Computed values

According to PBE, RhRu2Al3 (P-3m1) has an energy of formation of -0.8 eV per atom.
At the r2SCAN+D3(BJ) level, Mo2S3Se (P-3m1) shows an energy of formation of -1.0 eV per atom.
According to PET-OMat-S (machine-learned potential), Hg6S3SeTe2 (P3m1) has an energy of formation of -0.1 eV per atom.
According to PBE, SnAl6 (C2/m) (remark: doubtful: it includes the strain energy of another functional's geometry) has an energy of formation of 0.1 eV per atom.
According to PBEsol, PbSiGe2 (P-4m2) has an energy of formation of 0.2 eV per atom.
At the r2SCAN level, K5Sr2Bi3 (I4/mmm) shows an energy of formation of -0.7 eV per atom.
At the LAK level, Hg2SSe (Pmc21) (remark: doubtful: it includes the strain energy of another functional's geometry) shows an energy of formation of 0.0 eV per atom.
At the PBEsol level, KScO2 (I41/amd) shows an energy of formation of -2.5 eV per atom.
At the LDA level, MgFeO2 (R-3m) (remark: doubtful: it includes the strain energy of another functional's geometry) shows an energy of formation of -2.1 eV per atom.
According to LDA, Ge4SSe3 (Pm) (remark: doubtful: it includes the strain energy of another functional's geometry) has an energy of formation of -0.2 eV per atom.
According to PBE, Mg5SeTe4 (I-4) has an energy of formation of -0.9 eV per atom.
According to revTPSS, K2TaNbS6 (Pmm2) (remark: doubtful: it includes the strain energy of another functional's geometry) has an energy of formation of -1.0 eV per atom.
At the LAK level, Ca5OS4 (I4/mmm) (remark: doubtful: it includes the strain energy of another functional's geometry) shows an energy of formation of -2.5 eV per atom.
Experimentally, HfC (B1, Fm-3m) has a formation enthalpy of -230.3 kJ/mol (298 K). According to rev-vdW-DF2, HfC (P3m1) has an energy of formation of 0.3 eV per atom.
According to PW91, Ga2AlN3 (P63mc) (remark: doubtful: it includes the strain energy of another functional's geometry) has an energy of formation of -0.8 eV per atom.
At the PBE level, ScNbNi2 (Pm) shows an energy of formation of -0.3 eV per atom.
Measurements on MnCl2 (R-3m) find a formation enthalpy of -482.4 kJ/mol, or -1.667 eV/atom (298 K). According to LDA, MnCl2 (C2/m) (remark: doubtful: it includes the strain energy of another functional's geometry) has an energy of formation of -1.0 eV per atom.
According to MACE-MPA-0 (machine-learned potential), MoPt2Ni2Si4 (P3m1) has an energy of formation of -0.2 eV per atom.
According to SevenNet-0 (machine-learned potential), BaSnTi2O6 (Amm2) has an energy of formation of -2.7 eV per atom.
At the MACE-MPA-0+D3(BJ) (machine-learned potential) level, InAl5P6 (P31m) shows an energy of formation of -0.5 eV per atom.
At the rev-vdW-DF2 level, ZrSn2S2Se4 (P3m1) shows an energy of formation of -0.7 eV per atom.
At the PET-MAD-S 1.6 (machine-learned potential) level, Au2ZnSiS4 (I-42m) shows an energy of formation of -0.4 eV per atom.
At the PBE level, InGaAl2Se6 (R3) (remark: doubtful: it includes the strain energy of another functional's geometry) shows an energy of formation of -0.6 eV per atom.
At the MACE-MPA-0 (machine-learned potential) level, Ge5Si2C (P3m1) shows an energy of formation of 0.3 eV per atom.